DFT results

1. Fe2PtNi in Pmmm, #47, on the lattice of Ru2PtNi: DFT-LDA total magnetic moment per atom 1.61 μB per atom
2. NiPbC in F-43m, #216: MACE-MPA-0 (machine-learned potential) (remark: without LO-TO splitting) highest-frequency Γ mode without LO–TO splitting 192 cm-1
3. Ti3Mo3CN5 in P3m1, #156: MACE-MPA-0 (machine-learned potential) volume per atom 10.0 Å³/atom
4. MoNi2Al in Fm-3m: DFT (PBE) density of states within about 0.2 eV of the Fermi energy 0.867 states/eV per atom, average band velocity magnitude at E_F 3.075 10⁵ m/s, Voigt–Reuss–Hill shear modulus 40.43 GPa, VRH Young's modulus 113.5 GPa, elastic stiffness constant C11 208.0 GPa, elastic stiffness constant C12 191.9 GPa